DFT results

The recoil ejection of Mo from the surface of pristine Mo(211) (one trajectory following a 9.333 eV push of Mo directly away from the surface along its normal, 12 Mo-Mo bonds holding it, 1.05 Å beneath the uppermost atom, 0.97 nm² cell at 0 K) was studied in r2SCAN molecular dynamics, where its peak pull-back force F_max(Mo) equals 3.12 eV/Å, its Mo height change z − z0 at the peak restoring force equals 0.49 angstrom, its polar emission angle as the Mo comes clear of the surface equals 5 deg, its in-plane kinetic energy of Mo on leaving the surface equals 0.00 eV, its lattice kinetic energy as the departing Mo atom clears the slab equals 0.42 eV and its maximum substrate atom displacement at the moment of Mo escape equals 0.27 angstrom.